We ran r2SCAN on Mg₃Ga₂S₆ (R3) (temperature: 600) and found that its κ_L along the highest-κ direction at 600 K (r2SCAN, BTE) is 2.96 W/(m K), its isotopically pure average lattice thermal conductivity at 600 K (r2SCAN, BTE) is 2.96 W/(m K), its four-phonon contribution to the total scattering rate of heat-carrying phonons at 600 K (BTE, r2SCAN) is 14.1 %, its cutoff MFP giving half of the total lattice thermal conductivity at 600 K by the BTE with the r2SCAN meta-GGA is 40.8 nm, its κ_lat along the a axis at 600 K from the phonon Boltzmann equation in r2SCAN is 2.96 W/(m K) and its lattice thermal cond. κ_latt ∥ b (T = 600 K, r2SCAN, Boltzmann eq.) is 2.96 W/(m K).